Calculated properties

compound, case, functional, remark, average inverse relaxation time for phonon-defect scattering at 2 THz (mass term only) [ns⁻¹], average inverse relaxation time for phonon-defect scattering at 3 THz (mass term only) [ns⁻¹], average inverse relaxation time for phonon-defect scattering at 4 THz (mass term only) [ns⁻¹], average inverse relaxation time for phonon-defect scattering at 6 THz (mass term only) [ns⁻¹], average inverse relaxation time for phonon-defect scattering at 8 THz (mass term only) [ns⁻¹], average inverse relaxation time for phonon-defect scattering at 12 THz (mass term only) [ns⁻¹]
4H-silicon carbide, "vanadium atom occupying a silicon lattice site, 1×10²⁰ cm⁻³ defects of charge +1 on quasi-cubic Si sites of the 4H lattice, ignoring scattering by free carriers", HSE06 (partly with r2SCAN force constants) + T-matrix and Boltzmann transport, "the same calculation in r2SCAN missed its lab check on dopants that give free carriers; from a small supercell, whose images affect the defect strongly", 0.050, 0.29, 1.1, 11, 75, 37